Calculated properties

Within PBEsol on r2SCAN geometries, migration of the titanium interstitial in trimolybdenum silicide (Mo3Si) (Pm-3n, no. 223) (remark: not checked against measurements) is found to have a barrier to long-range 3D migration of 0.90 eV, a formation energy of the highest transition state for Ti migration, referenced to bulk Ti of 7.47 eV, a ΔE (true interstitial − most stable form, on a host atom's site) of 0.07 eV and an interstitial migration energy Em along a path that never takes a substitutional site of 0.83 eV.

Within G₀W₀@r2SCAN + r2SCAN relaxation energies, a carbon interstitial (C_{i}) in ordered In0.5Al0.5P (P-4m2, no. 115) (remark: a lower state may be missing; a charge may not be stable; not converged with the cell's size; not checked against measurements) is found to have a trap level Et − Ev (2+/1+) of 0.31 eV.

Within ωB97M-V/SMD//B3LYP-D4 with 12 explicit outer waters, the binding of neutral C4H6O4 to [Hf(OH)4(H2O)2] in water yielding [Hf(C4H4O4)(OH)2(H2O)2] and 2 H2O (ligand, in any protonation state: succinate) (remark: not checked against measurements, and ωB97M-V/SMD's mean absolute error on binding constants is 2.5 log units) is found to have a log10(Keq) at T = 25 °C of 5.9 and a ΔrG⦵(25 °C) of -33.4 kJ/mol.

Within rev-vdW-DF2//r2SCAN+rVV10, the reaction Al(OiPr)2* + F* → Al vacancy + AlF(OiPr)2(g) at a top Al atom (originally bonded to 3 O and 3 F) on fluorinated α-Al2O3(0001), with 15.3 F per nm² (1.37 nm² cell) (remark: not checked against measurements; a state may be metastable) is found to have an etch product desorption energy of 3.72 eV.

Within ωB97M-V/SMD//B3LYP-D4, NH3-assisted aqueous H2O2 oxidation of Si-H in the Si(SiH3)2F-H model cluster of silicon (extra explicit H2O: 3, etchant: 1 M and preassociated, oxidation: multistep) (remark: this method missed its lab check; the change with temperature is unreliable; probably too high, as this functional overestimates saddles with a long O-O bond) is found to have a Gibbs free energy barrier at 80 °C (largest rise from the reactants or any preceding minimum) of 77.9 kJ/mol and a log10 k (Eyring, per bond, k in s⁻¹, 80 °C, 1 M preassociated etchant) of 1.3.

Within LDA on r2SCAN+rVV10 geometries, the 7-cation-layer free-standing (0001) slab of hexagonal wurtzite ZnO (P63mc) (2×2 cell, with 2 × (OH⁻ added on the positive face and H⁺ added on the negative face), doped with 1 Ga for Zn and 1 N for O per 36 Å² cell, dopants in the middle layers) (remark: not checked against measurements; sensitive to the arrangement of H; its sign can depend on which middle layer the dopants took) is found to have a doping-induced change in the vacuum level difference (positive polar surface minus negative polar surface) of -0.19 eV.

A potassium-for-tantalum substitution (KTa) in tantalum diboride (TaB2) (P6/mmm, no. 191) was studied in RPBE on r2SCAN geometries (remark: not checked against measurements), where its solution energy of K relative to bulk K and bulk Ta equals 4.73 eV.

interstitial H in amorphous In-Ga-Zn-O with an In:Ga:Zn atomic ratio of 1:2:1 (realization no. 2 of the 171-atom cell) was studied in r2SCAN + transition-state theory (remark: a learned potential made the glass; the activation energy is too high, to judge by measurements), where its log₁₀(D / cm² s⁻¹) in charge state +1 at 100 °C equals -19.8 and its log₁₀(D / cm² s⁻¹) in charge state +1 at 200 °C equals -16.0.

CH3OH(ads) → CH2OH(ads) + H(ads) on Ir(111) at a CH2CHCH2 precoverage of 2.9 nm⁻² (slab area 1.03 × 10⁻¹⁴ cm² per cell) was studied in harmonic transition-state theory on r2SCAN+rVV10//rev-vdW-DF2 (remark: the same calculation in rev-vdW-DF2 missed its lab check on clean surfaces' barriers), where its log₁₀ of the forward rate constant kf (s⁻¹) at 200 °C equals 5.0, its log₁₀ of the forward rate constant kf (s⁻¹) at 300 °C equals 6.2, its log₁₀ of the forward rate constant kf (s⁻¹) at 400 °C equals 7.0, its lg(k_rev/s⁻¹) at 300 °C, site-normalised, unit coverages equals 4.5 and its base-10 logarithm of the reaction probability per incident gas molecule at 300 °C, if not blocked by the layer equals -4.4.

Within transition-state theory on r2SCAN+rVV10, the reaction Si-O + NH3 → Si-NH2 + H-O of one molecule with one Si-O bond in amorphous ZrSiO4 network (for one representative 1.64 Å Si–O bond, attacked Si coordinated by 4 O, leaving O by 2 Si, Si–O–Si angle 120°) (remark: not checked against measurements; a learned potential made the glass; other bonds change too; may be several orders of magnitude too high; the search is unsure in glasses with a metal; the highest of 2 saddles; no tunnelling or back reaction) is found to have a log10 of the reaction rate per bond in s⁻¹ at 25 °C, in equilibrium with the gas at 1 bar of -29.6.

One triplet O2 molecule in amorphous GeSe2 (at one cell's bottleneck, centred 2.46 Å from the nearest atom of the undisturbed glass, closest contact O to Se 2.88 Å, at the transition state) was studied in r2SCAN+rVV10 (remark: a learned potential made the glass; the search can miss sites where the gas takes an electron or reacts; the top is approximate, as no saddle converged), where its QTAIM charge of the molecule equals -0.15 e, its on-molecule spin as a fraction of the free-molecule spin (S/S_free) equals 0.95, its bond length of the molecule equals 1.235 Å, its largest single-atom displacement of the glass network equals 0.80 Å and its strain energy of the glass network equals 0.21 eV.

Within HSE06 hybrid DFT, a magnesium-for-gallium substitution complexed with a magnesium-for-gallium substitution (MgGa–MgGa) in wurtzite gallium mononitride (P63mc, no. 186) (charge -1, spin 1/2, about Cs symmetry, nucleus: Ga with 4 N at 1.92 to 1.97 Å, 4.53 Å from the atom with the most spin, mean of 2 alike) (remark: the isotropic part lacks core polarization) is found to have a gallium-69 contact hyperfine constant of -12.1 MHz and a dipolar hyperfine coupling T(⁶⁹Ga) (A∥ = A_iso + 2T) of 1.22 MHz.